{"compound": "C16H10HgN4S4", "space_group": "C2", "system": "-2.4% isotropic strain within the (001) plane", "method": "r²SCAN+D3(BJ)", "energy relative to the unstrained cell [meV/atom]": 1.225, "mean in-plane stress, positive in tension [GPa]": -0.730}
{"compound": "In6N2P3As", "space_group": "P3m1", "method": "GGA-PBEsol", "shear modulus (Hill average) [GPa]": 28.63, "Young's modulus (Hill average) [GPa]": 75.94, "elastic constant C11 [GPa]": 106.9, "elastic constant C12 [GPa]": 54.61, "elastic constant C13 [GPa]": 48.01, "elastic constant C33 [GPa]": 144.6}
{"compound": "ScZrCoSi2", "space_group": "C2/m", "method": "GGA-PBEsol", "energy of formation [eV/atom]": -0.95}
{"compound": "Mn4GaAlN2", "space_group": "P-6m2", "method": "GGA-PBEsol", "density [g/cm³]": 6.853, "mean distance to the nearest neighbour [Å]": 2.096, "lattice constant a [Å]": 2.791, "lattice constant c [Å]": 12.38, "mean distance from the Mn site to its 3 nearest neighbours [Å]": 1.932}
{"compound": "ZrRh8", "space_group": "I4/mmm", "method": "LAK", "remark": "doubtful: it includes the strain energy of another functional's geometry", "energy of formation [eV/atom]": -0.24}
{"compound": "Eu2Pt6Si", "space_group": "C2/m", "method": "HSE", "theoretical band gap [eV]": 0.00}
{"compound": "CClN", "space_group": "P4/nmm", "method": "rVV10", "mean electron mass [m_e]": 0.78}
{"compound": "BeMg2Te3", "space_group": "Cmc21", "method": "HSE06+BSE", "reflectance at 589 nm [%]": 22.32, "refractive index at 589 nm": 2.791}
{"compound": "Au5In", "space_group": "P4/mmm", "method": "r²SCAN+rVV10", "remark": "doubtful: it includes the strain energy of another functional's geometry", "energy of formation [eV/atom]": -0.07}
{"compound": "PtMo2Se2Te4", "space_group": "P-6m2", "method": "mBEEF", "remark": "doubtful: it includes the strain energy of another functional's geometry", "energy of formation [eV/atom]": -0.14}
{"compound": "HfMoSn2Se8", "space_group": "C2/m", "system": "-2.25% isotropic strain within the (010) plane", "method": "HSE", "theoretical band gap [eV]": 0.00}
{"compound": "Mg6SSeTe4", "space_group": "P3m1", "method": "MACE-MPA-0 (machine-learned potential)", "energy of formation [eV/atom]": -1.02}
{"compound": "Ba2CuCd4Al3", "space_group": "P-4m2", "method": "rev-vdW-DF2", "theoretical band gap [eV]": 0.00}
{"compound": "Ba4PtPd", "space_group": "C2/m", "method": "BEEF-vdW", "energy of formation [eV/atom]": -0.60}
{"compound": "BaSrAgBi", "space_group": "F-43m", "system": "-2% biaxial strain in the (111) plane", "method": "PET-OMAD-S (machine-learned potential)", "energy relative to the unstrained cell [meV/atom]": 4.792, "mean in-plane stress, positive in tension [GPa]": -1.143}
{"compound": "Cs4TiVF10", "space_group": "C2/m", "system": "using the Rb4TiVF10 cell parameters", "method": "N12", "net moment [μB/atom]": 0.19}
{"compound": "MoNi3", "space_group": "Pmmn", "system": "+1.2% biaxial strain in the (010) plane", "method": "PET-OMat-S (machine-learned potential)", "energy relative to the unstrained cell [meV/atom]": 4.203, "mean in-plane stress, positive in tension [GPa]": 4.696}
{"compound": "BeSrCaFeO6", "space_group": "F-43m", "method": "GGA-PBEsol", "density of states within about 0.2 eV of the Fermi level [states/eV per atom]": 0.319, "spin polarisation near the Fermi level [%]": -92.84, "largest spin moment on one atom [μB]": 2.142}
{"compound": "Co5NiTe8", "space_group": "F-43m", "method": "MACE-MPA-0 (machine-learned potential)", "longitudinal speed of sound in a polycrystal [km/s]": 4.291, "transverse speed of sound in a polycrystal [km/s]": 2.264, "elastic Debye temperature [K]": 272.4}
{"compound": "In2PbMnCl6", "space_group": "R-3", "method": "MACE-MPA-0 (machine-learned potential)", "volume [Å³/atom]": 30.4}
{"compound": "SnVMoS6", "space_group": "P3m1", "system": "at 3 GPa", "method": "TASK", "net moment [μB/atom]": 0.12}
{"compound": "GeSi13", "space_group": "Cm", "system": "at 1.5 GPa", "method": "r²SCAN", "lattice constant a [Å]": 16.72, "lattice constant b [Å]": 3.839, "lattice constant c [Å]": 9.397, "density [g/cm³]": 2.599, "mean distance to the nearest neighbour [Å]": 2.345, "shortest distance from Si to its first shell of neighbours [Å]": 2.338}
{"compound": "FePd6Pt", "space_group": "P4/mmm", "method": "PET-OMat-S (machine-learned potential)", "remark": "without LO-TO splitting", "top optical phonon [cm-1]": 213}
{"compound": "Cu4Hg2SnGeSe8", "space_group": "Amm2", "system": "+2.25% shear strain between [010] and [100]", "method": "r²SCAN", "remark": "doubtful: the differences between the cells may be largely numerical noise or rounding", "shortest distance from Se to its first shell of neighbours [Å]": 2.410}